Computed values

DFT-HSE06 predicts that a S atom occupying an O lattice site in B4 zinc(II) oxide (charge +1, spin 1/2, about C1 symmetry, nucleus: Zn with 3 O at 1.93 to 1.94 Å and 1 S at 2.28 Å, 2.28 Å from the atom with the most spin, the lower in isotropic coupling's size of 2 such) (remark: this charge is never the stable one; not fully relaxed; probably depends on the cell's size; sensitive to the k-mesh; the isotropic part lacks core polarization) has a ⁶⁷Zn Fermi contact parameter a of -24.2 MHz and a Zn-67 anisotropic HFCC A_dip (A∥ = A_iso + 2A_dip) of 3.95 MHz.